Computed values

GGA-PBEsol run on orthorhombic Ba2 Ca1 F6 (space group Immm, #71) finished: electron effective mass m* = 0.51 m_0
r²SCAN+SOC run on monoclinic Al2 B1 Ga1 Sb4 (space group Pm, #6) finished: electron effective mass m* = 0.21 m_0